1. CdCu3SnSiO8 (space group R3m), (0001)-plane biaxial strain: -1%: PET-OMat-S (machine-learned potential) strain energy 1.287 meV per atom, average of the two in-plane principal stresses (tension taken as positive) -1.760 GPa